Calculated properties

The reaction O-V(NEtMe)3* → O-V(NEtMe)(NMeCHMe)* + HNEtMe (hydrogen transfer between ligands; following O-H* + V(NEtMe)4 → O-V(NEtMe)3* + HNEtMe; the grafted V is bonded to one O of the surface) on hydroxylated (101) surface of α-cristobalite SiO2, 4.9 OH nm⁻², all single silanols (surface cell area 1.63 nm²) was studied in transition-state theory on RPBE//r2SCAN+rVV10 (remark: not checked against measurements), where its log10 k (k in s⁻¹) at 100 °C equals -12.4, its log10 k (k in s⁻¹) at 200 °C equals -7.1, its log10 k (k in s⁻¹) at 300 °C equals -3.7 and its log10 k (k in s⁻¹) at 400 °C equals -1.3.
The etch step (*Si)SiBr3 + Br(g) → *Si• + SiBr4(g) (Br• breaking the last Si-Si back bond; once the site has reacted with 2 HBr) on dimer-reconstructed Si(100)-(2×1) surface with each dimer atom capped by one H (surface unit cell of 1.18 nm²) was studied in transition-state theory on r2SCAN+rVV10 (remark: this method missed its lab check on barriers; a barrierless path may exist; semilocal DFT tends to lower or remove radicals' barriers; the path was followed in a higher electronic state), where its common logarithm of the elementary-step rate constant in s⁻¹ at 25 °C, referenced to the adsorbed state equals 1.1, its common logarithm of the elementary-step rate constant in s⁻¹ at 250 °C, referenced to the adsorbed state equals 5.9 and its common logarithm of the elementary-step rate constant in s⁻¹ at 600 °C, referenced to the adsorbed state equals 8.4.